- gas-phase reaction Al(CH3CH(CH3)O)Cl2 → AlHCl2 + CH3C(CH3)O: CCSD(T)//PBE0-D3(BJ) (remark: not checked against measurements) molar reaction enthalpy at 298 K 180.9 kJ/mol
- gas-phase reaction CH2CHNCH2 → CH2CH + CH2N: r²SCAN+rVV10//PBE0-D3(BJ) (remark: not checked against measurements) molar reaction enthalpy at 298 K 343.8 kJ/mol
- gas-phase reaction InH2(iPr) → InH + C3H8: r²SCAN-D4//PBE0-D3(BJ) (remark: not checked against measurements) enthalpy change of the reaction at 298 K -29.7 kJ/mol
- gas-phase reaction Zr(tBu)4 → ZrH(tBu)3 + Me2C=CH2: ωB97M-V//PBE0-D3(BJ) (remark: not checked against measurements) enthalpy change of the reaction at 298 K 88.0 kJ/mol, reaction free energy at 298 K and 1 bar 33 kJ/mol, reaction free energy at 500 K and 1 bar -6 kJ/mol, reaction free energy at 700 K and 1 bar -44 kJ/mol